First-principles data

Au2Mo3Ta [Amm2, #38]; r²SCAN (remark: without LO-TO splitting); highest phonon wavenumber at q = 0 (without LO–TO splitting): 230 cm⁻¹
Ga2Sc6N [Fm-3m, #225], (001) biaxial strain, ε = +0.5%; PET-OMat-S (machine-learned potential); elastic strain energy: 0.490 meV atom⁻¹; direction-averaged in-plane stress σip (positive for tension): 0.808 GPa
AlS [P6_3/mmc, #194], under 1.5 GPa pressure; DD-RSH-CAM; calculated Eg^dir: 3.546 eV
HgW8 [I4/mmm, #139], uniaxial [001] strain of +3.6%; SG4; calculated energy gap: 0.00 eV
Ca3Al2Te6 [R3], -3% biaxial strain in the (0001) plane, other dimensions held; r²SCAN; minimum optical phonon frequency ω_min at the Γ point (imaginary modes negative): -29.68 cm⁻¹; ε∞ (isotropic average): 6.047; directionally averaged long-wavelength refractive index: 2.459
metacinnabar (HgS), uniaxial strain ∥ [001]: +1%, transverse dimensions constant; r²SCAN; mean nearest-neighbor separation: 2.576 Å; shortest Hg nearest-neighbour distance: 2.576 Å; d_max from Hg to its first coordination shell: 2.576 Å
Cd2BaCs2O4 [C2/m, #12]; r2SCAN+rVV10 (remark: doubtful: it includes the strain energy of another functional's geometry); E_form: -1.67 eV per atom
Ti2HgZnO6 [R3, #146], uniaxial [0001] strain of -1.2%; HSEsol; calculated energy gap: 3.92 eV
InZn2Pt [I-4m2, #119]; PBEsol; (ρλ)_ab: 13.23 10⁻¹⁶ Ω m²; ρ × λ parallel to the c axis: 21.66 10⁻¹⁶ Ω m²
InCuSiSe4 [I-4, #82]; PBEsol; calculated Eg^dir: 1.017 eV
HgZn5S4Te2 [R3], +3% shear strain between [11-20] and [0001]; PBEsol; elastic strain energy: 1.378 meV atom⁻¹; shear component of the stress tensor: 0.642 GPa
RuCuCaSi2 [I-4m2, #119]; MACE-MPA-0 (machine-learned potential); volume: 16.6 Å^3/atom